Q: What does r2SCAN meta-GGA give for a (110)-oriented Fe2GeHf surface in Fm-3m, cubic (d_slab = 4.2 Å) (remark: doubtful)?
A: The work function Φ is 3.83 eV.

Task: estimate the DFT (PBEsol) result for a (100)-oriented NbO4V surface in Cmm2, orthorhombic (d_slab = 9.9 Å).
Answer: work function Φ 4.36 eV

Q: What does r2SCAN+SOC give for a (010)-oriented BiCa2Pd2 surface in C2/c, monoclinic (d_slab = 11.3 Å)?
A: The work function Φ is 3.51 eV.

Task: estimate the HSE06 hybrid DFT result for the (10-10) surface of Fe6Co5Ni in P-3m1 (10.3 Å film).
Answer: work function Φ 4.03 eV

Task: estimate the mBEEF result for the (101) surface of Mg2PdSn2 in I41/amd (9.1 Å film).
Answer: work function Φ 3.95 eV

Task: estimate the HISS+SOC result for a (010)-oriented slab of InPd4Sb3 (film thickness ~11 Å, plane indexed on the ordered lattice, Bi replacing the outermost Sb atoms).
Answer: work function Φ 4.62 eV

Q: What does DFT-LDA give for a (110)-oriented slab of Ni4Pd (film thickness ~9 Å, {100}-oriented with respect to the parent cubic axes)?
A: The work function Φ is 5.12 eV.

Q: What does DFT (PBEsol) give for a (0001)-oriented slab of Sn2V (around 7 angstroms thick, outermost tin swapped out for germanium)?
A: The work function Φ is 4.43 eV.

Task: estimate the r2SCAN meta-GGA result for a (110)-oriented Fe5Pd2Pt3 surface in P4/mmm, tetragonal (d_slab = 7.6 Å).
Answer: work function Φ 4.71 eV

Task: estimate the HISS result for the (11-20) surface of LaAuAs in P3m1 (4.4 Å film).
Answer: work function Φ 4.04 eV

Q: What does optB88-vdW give for a (101)-oriented Au3BiMg2 surface in P4/mmm, tetragonal (d_slab = 9.5 Å)?
A: The work function Φ is 4.20 eV.

Q: What does r2SCAN meta-GGA give for a (10-10)-oriented AuCu3Sn4 surface in P-3m1, trigonal (d_slab = 10.8 Å)?
A: The work function Φ is 4.47 eV.